DFT results

1. amorphous In-Ga-Zn-O (In:Ga:Zn = 3:2:1), O atom (neighbours Ga at 1.82 Å (which has 4 O), In at 2.13 Å (6 O), In at 2.19 Å (6 O); 3.36 Å from the defect) at an O vacancy (charge +2; the missing O was bonded to 1 In and 2 Ga; nearest metals In at 2.3 Å, Ga at 2.3 Å, Ga at 2.4 Å, In at 2.9 Å and In at 3.4 Å), broadening width 1 eV, energies corrected to reproduce the experimental peak in ZnO: LAK with a full core hole on r2SCAN geometries (remark: such values missed their lab check; a learned potential made the glass; includes a lasting rearrangement of the glass) peak energy of the O K-edge absorption (5th of 5 peaks) 544.4 eV
2. amorphous Ga-Zn oxide (Ga:Zn = 1:2), O atom (neighbours Ga at 1.77 Å (which has 3 O), Zn at 1.98 Å (4 O), Zn at 2.04 Å (4 O); 3.35 Å from the defect) at an O vacancy (charge +2; the missing O was bonded to 1 Ga and 2 Zn; nearest metals Zn at 1.7 Å, Ga at 2.6 Å, Zn at 3.1 Å, Zn at 3.2 Å and Ga at 3.3 Å), 1 eV broadening, energy scale calibrated to ZnO's measured peak: LAK with a full core hole on r2SCAN geometries (remark: such values missed their lab check; a learned potential made the glass) peak energy of the O K-edge absorption (5th of 5 peaks) 545.3 eV